First-principles data

When HfIn6 (Fm-3m) is calculated with r²SCAN, the formation energy is -0.09 eV per atom. We ran r²SCAN on HfSnS2Se2 (C2/m) (remark: doubtful: it includes the strain energy of another functional's geometry) and found that its formation energy is -1.03 eV per atom. When MoPd3 (I4/mmm) is calculated with HSE, the formation energy is -0.06 eV per atom. We ran MS0 on Ga3BP4 (P-4m2) and found that its formation energy is -0.29 eV per atom. When BaMg4Ge3 (P4/mmm) is calculated with SCAN (remark: doubtful: it includes the strain energy of another functional's geometry), the formation energy is -0.46 eV per atom. We ran PET-MAD-S 1.6 (machine-learned potential) on Sn5Si3C2 (R3m) and found that its formation energy is 0.62 eV per atom. We ran LDA on NaYSSe (R3m) and found that its formation energy is -1.86 eV per atom. We ran PBEsol+D3(BJ) on the magnesium cadmium zinc sulfide Mg2CdZnS4 (Cm) (remark: doubtful: it includes the strain energy of another functional's geometry) and found that its formation energy is -1.12 eV per atom. We ran GGA-PBEsol on Y2Ni2GeSi (P-6m2) and found that its formation energy is -0.81 eV per atom. We ran PET-OMat-S (machine-learned potential) on the nickel tungsten boride NiW3B4 (Cm) and found that its formation energy is -0.27 eV per atom. We ran MACE-MPA-0 (machine-learned potential) on Ca2RhCuGa intermetallic (Imm2) and found that its formation energy is -0.48 eV per atom. We ran AM05 on MgAgZn4Al6 intermetallic (C2/m) (remark: doubtful: it includes the strain energy of another functional's geometry) and found that its formation energy is 0.02 eV per atom.